Simulation summary

Compound & Space group & Case & Functional & Result \\
\hline
tetragonal TiPbO$_3$ & P4mm & - & GW (G₀W₀@PBE) & theoretical energy band gap 3.2 eV \\
Cu$_7$AgO$_4$ & P2/m & biaxially strained by +0.75% in the (010) plane & PBEsol & theoretical lowest direct bandgap 0.552 eV \\